{"compound": "Sc4Sb2PS", "space_group": "P4/mmm", "system": "at the lattice parameters of Sc4Sb2PSe", "method": "mBEEF", "D(E) averaged from about 0.2 eV below to about 0.2 eV above E_F [states/eV per atom]": 0.285}
{"compound": "MnFeCoNi", "space_group": "R3m", "system": "+3% biaxial strain in the (0001) plane", "method": "DFT-PBEsol", "length of lattice vector a [angstrom]": 2.511, "unit-cell edge length c [angstrom]": 23.83, "density ρ [g/cm³]": 8.747, "avg. NN distance r_NN [angstrom]": 2.436, "shortest center-to-vertex distance in the Fe coordination polyhedron [angstrom]": 2.484, "maximum first-shell Fe–neighbour separation r_max [angstrom]": 2.511}
{"compound": "ordered PbS0.25Te0.75", "space_group": "R-3m", "system": "-1.5% equibiaxial strain in (0001)", "method": "DFT-r2SCAN", "conduction-band effective mass [m0]": 0.16}
{"compound": "Mg2NiGaO6", "space_group": "R3", "system": "at the lattice parameters of Mg2PtGaO6", "method": "PBEsol+DMFT", "maximum dynamically screened moment of a d shell in the paramagnetic state [μB]": 0.080, "maximum short-time (τ = 0) d-shell moment [μB]": 1.216, "quasiparticle mass enhancement factor m*/m_b": 1.048}